underdense amorphous InGaZnO4 of density 4.75 g/cm³, O atom (bonded to 2 In and 1 Ga; to 3 In and 1 Ga without the defect; 3.15 Å from the defect) at an O vacancy holding two H (charge 0; as two H on metals; the missing O was bonded to 2 In, 1 Ga and 1 Zn; nearest metals Zn at 2.0 Å, Ga at 2.4 Å, In at 2.5 Å, In at 2.5 Å and Ga at 3.3 Å)
functional: HSE06 on r2SCAN geometries
remark: such values missed their lab check; a learned potential made the glass
C_Q(¹⁷O): 1.92 MHz